compound, space group, functional, ε∞
Ag1 Cl1 Sb2 Se3, "P2_1/m, #11", r²SCAN, 12.95